1. rhombohedral Rb2BaCr2O8 (rubidium barium chromium oxide) (space group R-3m): r2SCAN shifted to the HSE06 gap onset of direct absorption at 1 per μm 4.65 eV, theoretical onset above band gap 0.18 eV, onset of direct absorption at 10 per μm 4.66 eV, direct absorption at 589 nm 0.00 per μm, efficiency of an ideal solar cell 0.5 μm thick by direct absorption 0.0 %
2. Cs3Ac3PuO8 (space group R-3m): r2SCAN shifted to the HSE06 gap onset of direct absorption at 1 per μm 3.50 eV, theoretical onset above band gap 0.31 eV, onset of direct absorption at 10 per μm 5.80 eV, direct absorption at 589 nm 0.00 per μm, efficiency of an ideal solar cell 0.5 μm thick by direct absorption 0.7 %
3. monoclinic RbCrIO6 (space group C2): r2SCAN shifted to the HSE06 gap onset of direct absorption at 1 per μm 2.97 eV, theoretical onset above band gap 0.01 eV, onset of direct absorption at 10 per μm 4.25 eV, direct absorption at 589 nm 0.00 per μm, efficiency of an ideal solar cell 0.5 μm thick by direct absorption 3.3 %
4. Sr2LaPaS6 (space group R3): r2SCAN+rVV10 shifted to the HSE06 gap onset of direct absorption at 1 per μm 3.39 eV, theoretical onset above band gap 0.02 eV, onset of direct absorption at 10 per μm 3.59 eV, direct absorption at 589 nm 0.00 per μm, efficiency of an ideal solar cell 0.5 μm thick by direct absorption 1.6 %
5. orthorhombic CsNa2CrH6 (cesium sodium chromium hydride) (space group Pnnm): r2SCAN shifted to the HSE06 gap onset of direct absorption at 1 per μm 4.61 eV, theoretical onset above band gap 0.59 eV, onset of direct absorption at 10 per μm 5.18 eV, direct absorption at 589 nm 0.00 per μm, efficiency of an ideal solar cell 0.5 μm thick by direct absorption 0.0 %
6. Ce(HPO3)2 (space group P-3m1): r2SCAN+rVV10 shifted to the HSE06 gap onset of direct absorption at 1 per μm 3.41 eV, theoretical onset above band gap 0.17 eV, onset of direct absorption at 10 per μm 3.74 eV, direct absorption at 589 nm 0.00 per μm, efficiency of an ideal solar cell 0.5 μm thick by direct absorption 1.6 %
7. monoclinic Li2Cr(AsO4)(CO3) (space group P21/m): r2SCAN+U shifted to the HSE06 gap onset of direct absorption at 1 per μm 5.10 eV, theoretical onset above band gap 0.19 eV, onset of direct absorption at 10 per μm 5.78 eV, direct absorption at 589 nm 0.00 per μm, efficiency of an ideal solar cell 0.5 μm thick by direct absorption 0.0 %
8. LiAlSe2 (space group Pna21): r2SCAN shifted to the HSE06 gap onset of direct absorption at 1 per μm 4.24 eV, theoretical onset above band gap 0.07 eV, onset of direct absorption at 10 per μm 4.70 eV, direct absorption at 589 nm 0.00 per μm, efficiency of an ideal solar cell 0.5 μm thick by direct absorption 0.0 %
9. RbLiCoCl4 (space group P21/m): r2SCAN+U+rVV10 shifted to the HSE06 gap onset of direct absorption at 1 per μm 4.66 eV, theoretical onset above band gap 0.16 eV, onset of direct absorption at 10 per μm 5.71 eV, direct absorption at 589 nm 0.00 per μm, efficiency of an ideal solar cell 0.5 μm thick by direct absorption 0.0 %
10. NaGaWO5 (space group C2/c): r2SCAN shifted to the HSE06 gap onset of direct absorption at 1 per μm 4.32 eV, theoretical onset above band gap 0.43 eV, onset of direct absorption at 10 per μm 4.74 eV, direct absorption at 589 nm 0.00 per μm, efficiency of an ideal solar cell 0.5 μm thick by direct absorption 0.0 %
11. rhombohedral Ca3Ta4O12F2 (space group R-3m): r2SCAN shifted to the HSE06 gap onset of direct absorption at 1 per μm 5.44 eV, theoretical onset above band gap 0.34 eV, onset of direct absorption at 10 per μm 5.94 eV, direct absorption at 589 nm 0.00 per μm, efficiency of an ideal solar cell 0.5 μm thick by direct absorption 0.0 %
12. lanarkite-type Pb2MoO5: r2SCAN shifted to the HSE06 gap onset of direct absorption at 1 per μm 4.11 eV, theoretical onset above band gap 0.33 eV, onset of direct absorption at 10 per μm 4.44 eV, direct absorption at 589 nm 0.00 per μm, efficiency of an ideal solar cell 0.5 μm thick by direct absorption 0.0 %
13. monoclinic Lu2Ti2O7 (lutetium titanium oxide) (space group C2/m): r2SCAN shifted to the HSE06 gap onset of direct absorption at 1 per μm 5.60 eV, theoretical onset above band gap 0.04 eV, onset of direct absorption at 10 per μm 5.70 eV, direct absorption at 589 nm 0.00 per μm, efficiency of an ideal solar cell 0.5 μm thick by direct absorption 0.0 %
14. orthorhombic SrMg2MnSe4 (strontium magnesium manganese selenide) (space group Cmcm): r2SCAN shifted to the HSE06 gap onset of direct absorption at 1 per μm 3.11 eV, theoretical onset above band gap 0.34 eV, onset of direct absorption at 10 per μm 3.44 eV, direct absorption at 589 nm 0.00 per μm, efficiency of an ideal solar cell 0.5 μm thick by direct absorption 3.8 %
15. monoclinic BaIn2Si3O10 (space group P21/m): r2SCAN shifted to the HSE06 gap onset of direct absorption at 1 per μm 5.29 eV, theoretical onset above band gap 0.38 eV, onset of direct absorption at 10 per μm 6.30 eV, direct absorption at 589 nm 0.00 per μm, efficiency of an ideal solar cell 0.5 μm thick by direct absorption 0.0 %
16. triclinic C12H12O3SeW (space group P-1): r2SCAN+rVV10 shifted to the HSE06 gap onset of direct absorption at 1 per μm 2.96 eV, theoretical onset above band gap 0.03 eV, onset of direct absorption at 10 per μm 2.99 eV, direct absorption at 589 nm 0.00 per μm, efficiency of an ideal solar cell 0.5 μm thick by direct absorption 3.6 %
17. triclinic C5H7N3OS2 (space group P-1): r2SCAN+rVV10 shifted to the HSE06 gap onset of direct absorption at 1 per μm 3.86 eV, theoretical onset above band gap 0.12 eV, onset of direct absorption at 10 per μm 4.01 eV, direct absorption at 589 nm 0.00 per μm, efficiency of an ideal solar cell 0.5 μm thick by direct absorption 0.1 %
18. trigonal KZnCrF6 (potassium zinc chromium fluoride) (space group P-31c): r2SCAN+U shifted to the HSE06 gap onset of direct absorption at 1 per μm 6.04 eV, theoretical onset above band gap 0.06 eV, onset of direct absorption at 10 per μm 8.37 eV, direct absorption at 589 nm 0.00 per μm, efficiency of an ideal solar cell 0.5 μm thick by direct absorption 0.0 %
19. huntite-type LaFe3(BO3)4: r2SCAN+U shifted to the HSE06 gap onset of direct absorption at 1 per μm 3.81 eV, theoretical onset above band gap 0.12 eV, onset of direct absorption at 10 per μm 4.17 eV, direct absorption at 589 nm 0.00 per μm, efficiency of an ideal solar cell 0.5 μm thick by direct absorption 0.3 %
20. rhombohedral CdHPO3 (space group R-3): r2SCAN shifted to the HSE06 gap onset of direct absorption at 1 per μm 6.02 eV, theoretical onset above band gap 0.72 eV, onset of direct absorption at 10 per μm 6.62 eV, direct absorption at 589 nm 0.00 per μm, efficiency of an ideal solar cell 0.5 μm thick by direct absorption 0.0 %
21. orthorhombic CoMnCrO4 (cobalt manganese chromium oxide) (space group Imma): r2SCAN+U shifted to the HSE06 gap onset of direct absorption at 1 per μm 3.03 eV, theoretical onset above band gap 0.11 eV, onset of direct absorption at 10 per μm 3.26 eV, direct absorption at 589 nm 0.00 per μm, efficiency of an ideal solar cell 0.5 μm thick by direct absorption 4.1 %
22. trigonal Li2CeCl6 (lithium cerium chloride) (space group P-31c): r2SCAN+rVV10 shifted to the HSE06 gap onset of direct absorption at 1 per μm 3.40 eV, theoretical onset above band gap 0.18 eV, onset of direct absorption at 10 per μm 3.46 eV, direct absorption at 589 nm 0.00 per μm, efficiency of an ideal solar cell 0.5 μm thick by direct absorption 1.8 %
23. triclinic NaLi2BP2O8 (space group P-1): r2SCAN shifted to the HSE06 gap onset of direct absorption at 1 per μm 8.55 eV, theoretical onset above band gap 0.62 eV, onset of direct absorption at 10 per μm 9.57 eV, direct absorption at 589 nm 0.00 per μm, efficiency of an ideal solar cell 0.5 μm thick by direct absorption 0.0 %
24. NaBiVCl6 (space group P-31c): r2SCAN+U+rVV10 shifted to the HSE06 gap onset of direct absorption at 1 per μm 3.33 eV, theoretical onset above band gap 0.24 eV, onset of direct absorption at 10 per μm 3.85 eV, direct absorption at 589 nm 0.00 per μm, efficiency of an ideal solar cell 0.5 μm thick by direct absorption 1.9 %
25. triclinic VOF2 (space group P1): r2SCAN+U shifted to the HSE06 gap onset of direct absorption at 1 per μm 3.60 eV, theoretical onset above band gap 0.64 eV, onset of direct absorption at 10 per μm 3.81 eV, direct absorption at 589 nm 0.00 per μm, efficiency of an ideal solar cell 0.5 μm thick by direct absorption 2.0 %
26. rhombohedral K2Sn(SO4)2 (space group R-3m): r2SCAN shifted to the HSE06 gap onset of direct absorption at 1 per μm 5.44 eV, theoretical onset above band gap 0.20 eV, onset of direct absorption at 10 per μm 5.46 eV, direct absorption at 589 nm 0.00 per μm, efficiency of an ideal solar cell 0.5 μm thick by direct absorption 0.0 %
27. CsLi2Br3 (space group Immm): r2SCAN+rVV10 shifted to the HSE06 gap onset of direct absorption at 1 per μm 5.74 eV, theoretical onset above band gap 0.13 eV, onset of direct absorption at 10 per μm 6.50 eV, direct absorption at 589 nm 0.00 per μm, efficiency of an ideal solar cell 0.5 μm thick by direct absorption 0.0 %
28. rhombohedral NaLuSe2 (sodium lutetium selenide) (space group R-3m): r2SCAN+rVV10 shifted to the HSE06 gap onset of direct absorption at 1 per μm 3.92 eV, theoretical onset above band gap 1.21 eV, onset of direct absorption at 10 per μm 3.97 eV, direct absorption at 589 nm 0.00 per μm, efficiency of an ideal solar cell 0.5 μm thick by direct absorption 0.0 %
29. monoclinic K4Mn2O7 (potassium manganese oxide) (space group C2/m): r2SCAN+U shifted to the HSE06 gap onset of direct absorption at 1 per μm 3.12 eV, theoretical onset above band gap 0.05 eV, onset of direct absorption at 10 per μm 4.02 eV, direct absorption at 589 nm 0.00 per μm, efficiency of an ideal solar cell 0.5 μm thick by direct absorption 2.1 %
30. orthorhombic CsLiAgCl3 (cesium lithium silver chloride) (space group Cmcm): r2SCAN+rVV10 shifted to the HSE06 gap onset of direct absorption at 1 per μm 5.07 eV, theoretical onset above band gap 0.79 eV, onset of direct absorption at 10 per μm 6.20 eV, direct absorption at 589 nm 0.00 per μm, efficiency of an ideal solar cell 0.5 μm thick by direct absorption 0.0 %
31. rhombohedral PbTiO3 (lead titanium oxide) (space group R-3): r2SCAN shifted to the HSE06 gap+SOC onset of direct absorption at 1 per μm 3.65 eV, theoretical onset above band gap 0.57 eV, onset of direct absorption at 10 per μm 4.26 eV, direct absorption at 589 nm 0.00 per μm, efficiency of an ideal solar cell 0.5 μm thick by direct absorption 0.6 %
32. triclinic C3H9IN6O (space group P-1): r2SCAN+rVV10 shifted to the HSE06 gap onset of direct absorption at 1 per μm 4.68 eV, theoretical onset above band gap 0.03 eV, onset of direct absorption at 10 per μm 4.76 eV, direct absorption at 589 nm 0.00 per μm, efficiency of an ideal solar cell 0.5 μm thick by direct absorption 0.0 %